Calculated properties

Calculations on an isolated W adatom on Ru(0001) under 3% biaxial tensile strain with r2SCAN+rVV10 (remark: this method missed its lab check on metal adatoms) yield an adsorption energy from the free atom (negative if bound) of -7.101 eV. With RPBE, we obtain for a single Mo adatom on Pt(111) (remark: the same calculation in r2SCAN+rVV10 missed its lab check on metal adatoms) an adsorption energy from the free atom (negative if bound) of -4.302 eV. With GGA-PBEsol, we obtain for an O monomer on Cu(111) (remark: not checked against measurements) an adsorption energy from the free atom (negative if bound) of -5.010 eV. With r2SCAN+rVV10, we obtain for an isolated Cu adatom on Mo(110) whose top layer contains Ni at a fraction of 1/4 (remark: this method missed its lab check on metal adatoms; the program warned about an electronic state; the added element's arrangement is assumed) an adsorption energy from the free atom (negative if bound) of -3.923 eV. Calculations on a Rh self-adatom on Rh(111) with 25 at.% Mo in the outermost layer with GGA-PBEsol (remark: the same calculation in r2SCAN+rVV10 missed its lab check on metal adatoms; the added element's arrangement is assumed) yield an adsorption energy from the free atom (negative if bound) of -5.806 eV. Calculations on an Ir monomer on W(110) with RPBE (remark: the same calculation in r2SCAN+rVV10 missed its lab check on metal adatoms) yield an adsorption energy from the free atom (negative if bound) of -7.085 eV. Calculations on a single Co atom adsorbed on the Cl-passivated Si(100)-2×1 surface with one Cl per dimer atom with rev-vdW-DF2 (remark: the same calculation in r2SCAN+rVV10 missed its lab check on metal adatoms; it lies within the top layers, so is no ordinary adatom; functionals disagree on its spin) yield an adsorption energy from the free atom (negative if bound) of -4.038 eV. With r2SCAN+rVV10, we obtain for a single Co atom adsorbed on clean orthorhombic NiSi(010) (Pnma axes, b shortest) (remark: this method missed its lab check on metal adatoms; functionals disagree on its spin; the thin slab distorts; the surface is metastable, as it has a lower form) an adsorption energy from the free atom (negative if bound) of -5.031 eV. With RPBE, we obtain for a single Co adatom on the Co(10-10) surface (remark: the same calculation in r2SCAN+rVV10 missed its lab check on metal adatoms) an adsorption energy from the free atom (negative if bound) of -3.707 eV. With r2SCAN+rVV10, we obtain for a Cu monomer on Al(110) (remark: this method missed its lab check on metal adatoms; the adatom is metastable, as it's lower once it enters or rearranges the surface) an adsorption energy from the free atom (negative if bound) of -4.027 eV. Calculations on a single Ru atom adsorbed on Ta(110) with 1/4 of the top-layer Ta atoms replaced by Ru with r2SCAN+rVV10 (remark: this method missed its lab check on metal adatoms; the added element's arrangement is assumed) yield an adsorption energy from the free atom (negative if bound) of -6.321 eV. With GGA-PBEsol, we obtain for an isolated Mo adatom on Ir(111) under 3% biaxial tensile strain (remark: the same calculation in r2SCAN+rVV10 missed its lab check on metal adatoms) an adsorption energy from the free atom (negative if bound) of -6.380 eV. With RPBE, we obtain for an isolated Ta adatom on the bare TaC(100) surface (remark: the same calculation in r2SCAN+rVV10 missed its lab check on metal adatoms) an adsorption energy from the free atom (negative if bound) of -4.655 eV.